clean, distorted cubic TaN(100) surface, N atom (bonded to 2 C and Ta; one of 3 alike) of intact adsorbed Ta(NMe2)5, areal coverage of 0.65 per square nanometer
functional: r²SCAN ΔSCF on r²SCAN+rVV10 geometries
remark: not checked against measurements; the thin slab distorts; the surface is metastable, as it has a lower form; partly dissociated, with a bond stretched by over 18%; the slab is probably too thin, so it may be 0.4 eV off
initial-state part of the N 1s shift (relative to N bonded to 2 C and Ta in gaseous Ta(NMe2)5, a mean over 5 such atoms, after adding the adsorbate-free surface's work function): 0.73 eV